Computed values

Within PBEsol, FeNi$_2$Pd$_2$Cu$_3$ (space group P4mm, no. 99) is found to have a density of states within about 0.2 eV of the Fermi level of 0.479 states/eV per atom, a spin polarisation near the Fermi level of -17.44 % and a largest spin moment on one atom of 2.983 μB.
Nb$_2$TiTa$_5$ (space group Imm2, no. 44) was studied in HSE06, where its density of states within about 0.2 eV of the Fermi level equals 1.044 states/eV per atom.
hexagonal Pd$_2$Si (+2% biaxial strain in the (10-10) plane) was studied in mBEEF, where its density of states within about 0.2 eV of the Fermi level equals 0.209 states/eV per atom.
ZrNiGa (space group P6$_3$/mmc, no. 194) was studied in r2SCAN, where its density of states within about 0.2 eV of the Fermi level equals 0.886 states/eV per atom.